Formula	Symmetry	System	measured	Theory	Remark	Result
CsRbSr2As2	P4mm	-	-	LC-ωPBE	-	average volume per atom 39.8 Å^3/atom
B2NP	P-4m2, No. 115	(110)-plane biaxial strain: -1.5%	-	PBEsol on HSE06 bands+SOC	doubtful: the k-mesh, or the interpolation on it, may be too coarse	electron mobility (directional average, 300 K) 474.0 cm²/(V s); average in-plane electron mobility at 300 K (strain plane) 380.9 cm²/(V s); electron mobility μ⊥ (perpendicular to the strained plane, T = 300 K) 660.1 cm²/(V s); Tr(μh)/3 at T = 300 K 478.2 cm²/(V s); hole mobility at 300 K averaged over directions in the strained plane 402.4 cm²/(V s); μh,⊥ (⊥ to strained plane, T = 300 K) 629.9 cm²/(V s)
silver gallium selenide (AgGaSe2)	P-4m2, No. 115	-	AgGaSe2 (I-42d): formation enthalpy = -239.4 kJ/mol (298 K, EMF)	LAK	-	ΔHf -0.56 eV atom⁻¹
ordered NaAlS0.5Se1.5	C2, No. 5	-	-	TASK	-	conduction-band effective mass 0.48 m_e
Hf2SnS2Se4	P3m1, No. 156	(0001)-plane biaxial strain: +3%, cell clamped out of plane	-	rVV10	-	E(ε) − E(0) 18.68 meV per atom; mean in-plane stress σ∥ (positive = tensile) 3.718 GPa
ordered In0.5Ga0.5S0.5Te0.5	P-3m1, No. 164	-	-	HSEsol	-	computed band gap 0.47 eV
Ag3AsSe4	P-43m	-0.8% biaxial strain in the (111) plane	-	PBEsol	-	average volume per atom 25.1 Å^3/atom
L21 Co2MnGa	-	uniaxial [111] strain of +4.5%, laterally clamped	-	PBEsol+DMFT	-	maximum dynamically screened moment of a d shell in the paramagnetic state 3.391 μB; maximum instantaneous local moment of a d shell 3.583 μB
LiZn2AlO4	I-42m, No. 121	-	-	rigid-ion Morse (force field)	without LO-TO splitting	maximum zone-center phonon frequency (no LO-TO splitting) 732 cm⁻¹
ordered ZnSe0.5S0.5	P-4m2, No. 115	-	-	PBEsol+D3	doubtful: it includes the strain energy of another functional's geometry	mixing energy relative to ZnS and ZnSe in the F-43m structure 9.024 meV per atom
Na2CaPbCl6	R3, No. 146	-	-	PBEsol	-	elastic constant C44 11.68 GPa; Poisson's ratio (Voigt–Reuss–Hill average) 0.338; aggregate compressional wave velocity VP 3.442 km s⁻¹; vt (polycrystal) 1.702 km s⁻¹; Debye temperature ΘD from the average sound velocity 189.5 K
TiSiC2	P-4m2	-	-	PBEsol	-	directional harmonic mean hole mass ⟨1/mh*⟩⁻¹ 1.182 m_e; G_VRH 57.23 GPa; polycrystalline Young's modulus (Hill) 156.0 GPa; elastic constant C11 357.8 GPa; elastic constant C12 67.41 GPa
AlAgZn	P-6m2, No. 187	-	-	r²SCAN	-	wavenumber of the lowest-lying optical phonon at the Brillouin zone centre (negative if imaginary) -38.81 cm⁻¹
Mg2BiSbO6	R-3, No. 148	-	-	r²SCAN	-	directional harmonic mean hole mass ⟨1/mh*⟩⁻¹ 2.240 m_e
Si4C3Ge	Pmm2	-1% biaxial strain in the (001) plane	-	HSE06	-	average volume per atom 12.2 Å^3/atom
ordered TiS1.25Te0.75	P3m1, No. 156	-	-	rVV10	-	average volume per atom 22.9 Å^3/atom
MnRh2Al3	P4/mmm, No. 123	(110)-plane biaxial strain: +3%, cell clamped out of plane	-	PBEsol	-	wavenumber of the lowest-lying optical phonon at the Brillouin zone centre (negative if imaginary) 103.0 cm⁻¹
ordered Ta0.5Nb0.5CuSi2	P4mm, No. 99	-	-	PBEsol	-	ΔHf -0.48 eV atom⁻¹
TaRuCo	P63/mmc	-	-	r²SCAN	-	a-axis length 4.223 Å; lattice constant c 5.284 Å; mass density 13.88 g/cc; average nearest-neighbour interatomic distance 2.506 Å; distance from cobalt to the closest atom in its first coordination shell 2.438 Å; first-shell Co bond distance (max.) 2.773 Å
ordered HgAs1.5P0.5	Pc, No. 7	-	-	HISS	-	computed band gap 1.45 eV
AuAg2	C2/m, No. 12	(001)-plane biaxial strain: -1.5%	-	EAM (force field)	-	average volume per atom 16.8 Å^3/atom
HfMo2SiC4	P3m1, No. 156	-	-	r²SCAN	-	density of states N(E) averaged over approximately EF ± 0.2 eV 0.201 states/eV per atom
C2BrNO	P-1, No. 2	-	-	WC	-	computed minimum direct energy gap 3.114 eV
Sr2AuAl	R3m	-	-	PBEsol	-	compression modulus 22 GPa
ordered Zr0.5Ti0.5Te2	C2/m, No. 12	-	-	LDA	-	wavenumber of the lowest-lying optical phonon at the Brillouin zone centre (negative if imaginary) 76.81 cm⁻¹
HgIn4As4Se	R3m, No. 160	-	-	SevenNet-l3i5+D3(BJ) (machine-learned potential)	-	compression modulus 52 GPa
SnGe8Si3	Pmm2, No. 25	-	-	PBEsol	without LO-TO splitting	maximum zone-center phonon frequency (no LO-TO splitting) 450 cm⁻¹
Mg5ZnO6	P4/mmm, No. 123	(001)-plane biaxial strain: +2%	-	PET-MAD-S 1.6 (machine-learned potential)	-	average volume per atom 9.6 Å^3/atom
Na3AgI3Br	Pm-3m, No. 221	-	-	OFR2	-	conduction-band effective mass 0.24 m_e
ordered Cs0.25K0.25Rb0.5MgSb	I4mm, No. 107	-	-	r2SCAN+D3(BJ)	-	total (electronic + ionic) dielectric constant 10.8
Ca4YScS6	C2/m, No. 12	-	-	HSE06	-	ΔHf -2.21 eV atom⁻¹
Ta2RuCu	Cmmm, No. 65	-	-	HSE06	-	ΔHf -0.14 eV atom⁻¹